Q: What does PBEsol give for CrFeIr2 (I-4m2) (remark: doubtful)?
A: The magnetic moment is 0.02 μB/atom.

Q: What does PBEsol+SOC give for HfCo2Al (I4/mmm)?
A: The computed band gap is 0.00 eV.

Q: What does BEEF-vdW give for PdAg (No. 187)?
A: The volume is 17.0 Å³/atom.

Task: estimate the PBEsol result for Ta4Cr3 (I4/mmm) (on the lattice of Ta4Mo3).
Answer: mean distance to the nearest neighbour 2.738 Å and mean distance from the Cr site to its 8 nearest neighbours 2.750 Å